Q: What does r2SCAN give for a (110) slab of CuAu2Ti in P4/mmm, #123 (t_film = 8.4 Å)?
A: The work function is 4.52 eV.

Q: What does MACE-MPA-0 (machine-learned potential) give for VTi in P4/nmm, #129?
A: The min. optical phonon freq. at Γ (imag. as negative) is 99.40 cm^-1.

Q: What does r2SCAN give for a neutral Bi interstitial in CoCuSnBi in P3m1 (36-atom cell, from the pure elements) (remark: doubtful: the cell, or its vacuum, may be too small for this result)?
A: The formation energy is 2.47 eV.

Task: estimate the HSE12 result for V4Li2Na2Se5S3 in Cm, #8 (remark: doubtful: it includes the strain energy of another functional's geometry).
Answer: mixing energy relative to NaLiV2S4 and NaLiV2Se4 in the P-3m1 structure 13.59 meV atom⁻¹

Task: estimate the PBEsol result for a neutral Ge-on-Cr antisite in V6CrGe in Pm-3 (32-atom cell).
Answer: electronic density of states near the Fermi level (within about 0.4 eV) 0.968 states/eV per atom

Task: estimate the r2SCAN+D3(BJ)-ATM+SOC result for the (100) surface of BaAu2GaAl in I-4m2 (8.9 Å film).
Answer: computed bandgap 0.00 eV

Q: What does PET-OMat-S (machine-learned potential) give for Mg8SeTe7 in Pmm2, #25?
A: The mean atomic volume is 33.5 Å^3/atom.

Task: estimate the rVV10 result for a neutral missing Te atom (v_Te) (site 1 of 4) in Mo3WS4Te4 in Cm, #8 (24-atom simulation cell, with respect to the elemental phases).
Answer: formation energy 1.96 eV

Q: What does PET-OMat-S (machine-learned potential) give for GaCo8 in I4/mmm, #139?
A: The E_f is -0.04 eV per atom.

Task: estimate the LDA result for LiNbO3-type ZnSnO3 in R3c.
Answer: mean atomic volume 11.0 Å^3/atom

Task: estimate the PBEsol result for a (11-20) slab of VTaNa2Se4 in P-6m2, #187 (t_film = 8.6 Å) (remark: doubtful).
Answer: computed bandgap 0.00 eV

Task: estimate the r2SCAN result for Mo2Nb3HfN6 in P3m1, #156.
Answer: electronic density of states near the Fermi level (within about 0.4 eV) 0.378 states/eV per atom

Q: What does HSE06 give for a (001) slab of IrK2O4 in C2/m, #12 (t_film = 11.6 Å) (remark: doubtful)?
A: The E_vac − E_CBM is 2.84 eV.

Q: What does PBEsol give for CuNaRbAs in Ama2, #40?
A: The harmonic average of the effective mass of holes over crystal directions is 0.942 m_0, the Hill shear modulus is 5.46 GPa, the Young's modulus (Voigt–Reuss–Hill average) is 15.25 GPa, the maximum phonon frequency at Γ (simulation cell) is 286.5 cm^-1, the isotropic Poisson ratio (VRH) is 0.396 and the polycrystalline P-wave velocity is 2.834 km s⁻¹.

Task: estimate the r2SCAN result for a (010) slab of Bi2S2Se in Immm, #71 (t_film = 11.1 Å).
Answer: surface formation energy 0.17 J/m2

Task: estimate the PET-OMAD-S (machine-learned potential) result for Nb6AlMg2C3 in Cm, #8.
Answer: incompressibility 131 GPa